We ran PBEsol on B2 AgMg [Pm3̄m] and found that its e-ph-limited resistivity at 300 K, minimised over current direction is 3.74 μΩ-cm, its resistivity anisotropy ρ_max/ρ_min is 1.00 and its resistivity of a square wire of width 8 nm at 300 K is 12.8 μΩ-cm.
We ran PBEsol on ZrHfN₂ [P6₃/mmc] and found that its e-ph-limited resistivity at 300 K, minimised over current direction is 13.56 μΩ-cm, its resistivity anisotropy ρ_max/ρ_min is 2.62, its phonon-limited electrical resistivity at 77 K from the Ziman formula is 1.86 μΩ-cm, its phonon-limited TCR at 300 K is 0.46 % per K, its Drude scattering time τ at 300 K is 38.6 fs and its ħω_p (PBEsol) is 2.34 eV.
We ran PBEsol on TiFe6Si [P4/mmm] and found that its e-ph-limited resistivity at 300 K, minimised over current direction is 30.66 μΩ-cm, its mean spin polarisation of the phonon-limited current is 3 %, its unsigned mean current spin polarisation with phonon scattering alone is 3 % and its maximum spin polarization of the phonon-limited current over all directions is 15 %.
We ran PBEsol on NaIr2Si2 [I4/mmm] and found that its e-ph-limited resistivity at 300 K, minimised over current direction is 26.61 μΩ-cm, its resistivity anisotropy ρ_max/ρ_min is 1.04, its phonon-limited electrical resistivity at 77 K from the Ziman formula is 4.31 μΩ-cm, its phonon-limited TCR at 300 K is 0.38 % per K, its Drude scattering time τ at 300 K is 10.3 fs and its ħω_p (PBEsol) is 4.17 eV.
We ran r²SCAN on In₃AuBa [I4mm] and found that its e-ph-limited resistivity at 300 K, minimised over current direction is 15.73 μΩ-cm, its resistivity anisotropy ρ_max/ρ_min is 1.44, its electrical resistivity due to phonon scattering at 77 K, calculated with Ziman's formula and the r2SCAN functional is 3.81 μΩ-cm, its temperature coefficient of resistivity (TCR) due to electron-phonon scattering at 300 K, calculated with r2SCAN is 0.342 % per K, its Drude mean free time of electrons at 300 K from the r2SCAN functional is 10.2 fs and its r2SCAN plasma frequency is 5.25 eV.
When Lu2TcAg [P4/mmm] is calculated with r²SCAN, the e-ph-limited resistivity at 300 K, minimised over current direction is 9.69 μΩ-cm, the resistivity anisotropy ρ_max/ρ_min is 2.99, the electrical resistivity due to phonon scattering at 77 K, calculated with Ziman's formula and the r2SCAN functional is 3.29 μΩ-cm, the temperature coefficient of resistivity (TCR) due to electron-phonon scattering at 300 K, calculated with r2SCAN is 0.35 % per K, the Drude mean free time of electrons at 300 K from the r2SCAN functional is 14.4 fs and the r2SCAN plasma frequency is 4.42 eV.
When C15 Zn₂Mg is calculated with PBEsol, the e-ph-limited resistivity at 300 K, minimised over current direction is 6.61 μΩ-cm, the resistivity anisotropy ρ_max/ρ_min is 1.00, the phonon-limited electrical resistivity at 77 K from the Ziman formula is 1.09 μΩ-cm, the phonon-limited TCR at 300 K is 0.36 % per K, the Drude scattering time τ at 300 K is 18.4 fs and the ħω_p (PBEsol) is 6.34 eV.
When NiLi₃NCl [Pmm2] is calculated with PBEsol, the e-ph-limited resistivity at 300 K, minimised over current direction is 2.10 μΩ-cm, the resistivity anisotropy ρ_max/ρ_min is 149.11 and the resistivity of a square wire of width 8 nm at 300 K is 4.3 μΩ-cm.
When Sr₂GeTe [Cmcm] is calculated with r²SCAN, the e-ph-limited resistivity at 300 K, minimised over current direction is 37.85 μΩ-cm, the resistivity anisotropy ρ_max/ρ_min is 136.06, the electrical resistivity due to phonon scattering at 77 K, calculated with Ziman's formula and the r2SCAN functional is 14.01 μΩ-cm, the temperature coefficient of resistivity (TCR) due to electron-phonon scattering at 300 K, calculated with r2SCAN is 0.35 % per K, the Drude mean free time of electrons at 300 K from the r2SCAN functional is 18.9 fs and the r2SCAN plasma frequency is 1.86 eV.
When TlPd [P6/mmm] is calculated with r²SCAN, the e-ph-limited resistivity at 300 K, minimised over current direction is 8.24 μΩ-cm, the resistivity anisotropy ρ_max/ρ_min is 5.52, the electrical resistivity due to phonon scattering at 77 K, calculated with Ziman's formula and the r2SCAN functional is 3.98 μΩ-cm, the temperature coefficient of resistivity (TCR) due to electron-phonon scattering at 300 K, calculated with r2SCAN is 0.34 % per K, the Drude mean free time of electrons at 300 K from the r2SCAN functional is 9.7 fs and the r2SCAN plasma frequency is 5.27 eV.
When Na3BaCaN [P3m1] is calculated with r²SCAN, the e-ph-limited resistivity at 300 K, minimised over current direction is 6.80 μΩ-cm, the resistivity anisotropy ρ_max/ρ_min is 26.08, the electrical resistivity due to phonon scattering at 77 K, calculated with Ziman's formula and the r2SCAN functional is 1.80 μΩ-cm, the temperature coefficient of resistivity (TCR) due to electron-phonon scattering at 300 K, calculated with r2SCAN is 0.36 % per K, the Drude mean free time of electrons at 300 K from the r2SCAN functional is 31.4 fs and the r2SCAN plasma frequency is 3.94 eV.
When Nb₃N₄ [I4̄m2] is calculated with r²SCAN, the e-ph-limited resistivity at 300 K, minimised over current direction is 100.57 μΩ-cm, the resistivity anisotropy ρ_max/ρ_min is 123.63, the electrical resistivity due to phonon scattering at 77 K, calculated with Ziman's formula and the r2SCAN functional is 27.23 μΩ-cm, the temperature coefficient of resistivity (TCR) due to electron-phonon scattering at 300 K, calculated with r2SCAN is 0.36 % per K, the Drude mean free time of electrons at 300 K from the r2SCAN functional is 2.3 fs and the r2SCAN plasma frequency is 3.76 eV.
When Heusler VCo₂Si is calculated with PBEsol, the e-ph-limited resistivity at 300 K, minimised over current direction is 64.56 μΩ-cm, the mean spin polarisation of the phonon-limited current is 69 %, the unsigned mean current spin polarisation with phonon scattering alone is 69 % and the maximum spin polarization of the phonon-limited current over all directions is 69 %.
We ran PBEsol on 1T-NiTe₂ [P3̄m1] and found that its e-ph-limited resistivity at 300 K, minimised over current direction is 17.97 μΩ-cm, its resistivity anisotropy ρ_max/ρ_min is 1.07, its phonon-limited electrical resistivity at 77 K from the Ziman formula is 3.55 μΩ-cm, its phonon-limited TCR at 300 K is 0.35 % per K, its Drude scattering time τ at 300 K is 9.2 fs and its ħω_p (PBEsol) is 5.38 eV.
When InY₂H₂ [I4/mmm] is calculated with PBEsol, the e-ph-limited resistivity at 300 K, minimised over current direction is 17.49 μΩ-cm, the resistivity anisotropy ρ_max/ρ_min is 2.77, the phonon-limited electrical resistivity at 77 K from the Ziman formula is 4.20 μΩ-cm, the phonon-limited TCR at 300 K is 0.369 % per K, the Drude scattering time τ at 300 K is 16.5 fs and the ħω_p (PBEsol) is 3.66 eV.
When Ag₁₀CaP₂ [I4/mmm] is calculated with r²SCAN, the e-ph-limited resistivity at 300 K, minimised over current direction is 9.52 μΩ-cm, the resistivity anisotropy ρ_max/ρ_min is 1.84, the electrical resistivity due to phonon scattering at 77 K, calculated with Ziman's formula and the r2SCAN functional is 2.06 μΩ-cm, the temperature coefficient of resistivity (TCR) due to electron-phonon scattering at 300 K, calculated with r2SCAN is 0.354 % per K, the Drude mean free time of electrons at 300 K from the r2SCAN functional is 15.2 fs and the r2SCAN plasma frequency is 5.35 eV.
We ran PBEsol on Ag₂Mg [Cmcm] and found that its e-ph-limited resistivity at 300 K, minimised over current direction is 3.00 μΩ-cm, its resistivity anisotropy ρ_max/ρ_min is 1.37 and its resistivity of a square wire of width 8 nm at 300 K is 13.0 μΩ-cm.
We ran PBEsol on Pd₃Ca₂Sb [R3̄m] and found that its e-ph-limited resistivity at 300 K, minimised over current direction is 9.05 μΩ-cm, its resistivity anisotropy ρ_max/ρ_min is 2.47, its phonon-limited electrical resistivity at 77 K from the Ziman formula is 2.88 μΩ-cm, its phonon-limited TCR at 300 K is 0.349 % per K, its Drude scattering time τ at 300 K is 15.1 fs and its ħω_p (PBEsol) is 4.64 eV.
When Pt₂Li₂H₃ [Pmmm] is calculated with PBEsol, the e-ph-limited resistivity at 300 K, minimised over current direction is 2.41 μΩ-cm, the resistivity anisotropy ρ_max/ρ_min is 2.80, the phonon-limited electrical resistivity at 77 K from the Ziman formula is 0.41 μΩ-cm, the phonon-limited TCR at 300 K is 0.485 % per K, the Drude scattering time τ at 300 K is 18.9 fs and the ħω_p (PBEsol) is 7.95 eV.
When La₂GeSiTe [R3m] is calculated with PBEsol, the e-ph-limited resistivity at 300 K, minimised over current direction is 33.14 μΩ-cm, the resistivity anisotropy ρ_max/ρ_min is 8.28, the phonon-limited electrical resistivity at 77 K from the Ziman formula is 7.67 μΩ-cm, the phonon-limited TCR at 300 K is 0.36 % per K, the Drude scattering time τ at 300 K is 7.2 fs and the ħω_p (PBEsol) is 3.81 eV.
When Zn₃Pt₄PdMg₂ [Pmmm] is calculated with PBEsol, the e-ph-limited resistivity at 300 K, minimised over current direction is 2.81 μΩ-cm, the resistivity anisotropy ρ_max/ρ_min is 2.34, the phonon-limited electrical resistivity at 77 K from the Ziman formula is 0.73 μΩ-cm, the phonon-limited TCR at 300 K is 0.353 % per K, the Drude scattering time τ at 300 K is 31.0 fs and the ħω_p (PBEsol) is 6.35 eV.
When Hg₃AuCaCs [P3m1] is calculated with PBEsol, the e-ph-limited resistivity at 300 K, minimised over current direction is 30.43 μΩ-cm, the resistivity anisotropy ρ_max/ρ_min is 5.04, the phonon-limited electrical resistivity at 77 K from the Ziman formula is 9.80 μΩ-cm, the phonon-limited TCR at 300 K is 0.34 % per K, the Drude scattering time τ at 300 K is 7.7 fs and the ħω_p (PBEsol) is 3.92 eV.
We ran r²SCAN on Al₅AgLi₂ [P4/mmm] and found that its e-ph-limited resistivity at 300 K, minimised over current direction is 5.15 μΩ-cm, its resistivity anisotropy ρ_max/ρ_min is 3.82, its electrical resistivity due to phonon scattering at 77 K, calculated with Ziman's formula and the r2SCAN functional is 0.72 μΩ-cm, its temperature coefficient of resistivity (TCR) due to electron-phonon scattering at 300 K, calculated with r2SCAN is 0.395 % per K, its Drude mean free time of electrons at 300 K from the r2SCAN functional is 13.2 fs and its r2SCAN plasma frequency is 7.38 eV.
We ran PBEsol on Sr2PtH4 [I4/mmm] and found that its e-ph-limited resistivity at 300 K, minimised over current direction is 25.20 μΩ-cm, its resistivity anisotropy ρ_max/ρ_min is 2.08, its phonon-limited electrical resistivity at 77 K from the Ziman formula is 4.13 μΩ-cm, its phonon-limited TCR at 300 K is 0.468 % per K, its Drude scattering time τ at 300 K is 20.1 fs and its ħω_p (PBEsol) is 2.83 eV.
We ran r²SCAN on Ti₃N₂H₂ [R3̄m] and found that its e-ph-limited resistivity at 300 K, minimised over current direction is 16.35 μΩ-cm, its resistivity anisotropy ρ_max/ρ_min is 1.03, its electrical resistivity due to phonon scattering at 77 K, calculated with Ziman's formula and the r2SCAN functional is 0.95 μΩ-cm, its temperature coefficient of resistivity (TCR) due to electron-phonon scattering at 300 K, calculated with r2SCAN is 0.461 % per K, its Drude mean free time of electrons at 300 K from the r2SCAN functional is 11.7 fs and its r2SCAN plasma frequency is 5.02 eV.
When Cu₂LiSi [Fm3̄m] is calculated with PBEsol, the e-ph-limited resistivity at 300 K, minimised over current direction is 5.23 μΩ-cm, the resistivity anisotropy ρ_max/ρ_min is 1.00, the phonon-limited electrical resistivity at 77 K from the Ziman formula is 0.74 μΩ-cm, the phonon-limited TCR at 300 K is 0.381 % per K, the Drude scattering time τ at 300 K is 15.8 fs and the ħω_p (PBEsol) is 7.70 eV.
We ran r²SCAN on MoNbTiB₂ [Pmc2₁] and found that its e-ph-limited resistivity at 300 K, minimised over current direction is 6.52 μΩ-cm, its resistivity anisotropy ρ_max/ρ_min is 2.52, its electrical resistivity due to phonon scattering at 77 K, calculated with Ziman's formula and the r2SCAN functional is 0.61 μΩ-cm, its temperature coefficient of resistivity (TCR) due to electron-phonon scattering at 300 K, calculated with r2SCAN is 0.45 % per K, its Drude mean free time of electrons at 300 K from the r2SCAN functional is 28.7 fs and its r2SCAN plasma frequency is 4.01 eV.
We ran PBEsol on ZnCu₂Pd [P4/mmm] and found that its e-ph-limited resistivity at 300 K, minimised over current direction is 3.31 μΩ-cm, its resistivity anisotropy ρ_max/ρ_min is 2.18, its phonon-limited electrical resistivity at 77 K from the Ziman formula is 0.67 μΩ-cm, its phonon-limited TCR at 300 K is 0.36 % per K, its Drude scattering time τ at 300 K is 30.6 fs and its ħω_p (PBEsol) is 6.30 eV.
We ran r²SCAN on NiCuZn [P4mm] and found that its e-ph-limited resistivity at 300 K, minimised over current direction is 3.16 μΩ-cm, its resistivity anisotropy ρ_max/ρ_min is 1.58, its electrical resistivity due to phonon scattering at 77 K, calculated with Ziman's formula and the r2SCAN functional is 0.64 μΩ-cm, its temperature coefficient of resistivity (TCR) due to electron-phonon scattering at 300 K, calculated with r2SCAN is 0.36 % per K, its Drude mean free time of electrons at 300 K from the r2SCAN functional is 29.3 fs and its r2SCAN plasma frequency is 6.31 eV.
We ran PBEsol on NiLi₂Si [F4̄3m] and found that its e-ph-limited resistivity at 300 K, minimised over current direction is 7.36 μΩ-cm, its resistivity anisotropy ρ_max/ρ_min is 1.00, its phonon-limited electrical resistivity at 77 K from the Ziman formula is 0.78 μΩ-cm, its phonon-limited TCR at 300 K is 0.40 % per K, its Drude scattering time τ at 300 K is 13.6 fs and its ħω_p (PBEsol) is 6.99 eV.
We ran PBEsol on Cd₂Lu [P6/mmm] and found that its e-ph-limited resistivity at 300 K, minimised over current direction is 12.67 μΩ-cm, its resistivity anisotropy ρ_max/ρ_min is 1.39, its phonon-limited electrical resistivity at 77 K from the Ziman formula is 3.44 μΩ-cm, its phonon-limited TCR at 300 K is 0.34 % per K, its Drude scattering time τ at 300 K is 8.9 fs and its ħω_p (PBEsol) is 5.94 eV.
We ran PBEsol on MoWTiC₃ [R3m] and found that its e-ph-limited resistivity at 300 K, minimised over current direction is 24.92 μΩ-cm, its resistivity anisotropy ρ_max/ρ_min is 3.02 and its resistivity of a square wire of width 8 nm at 300 K is 62.3 μΩ-cm.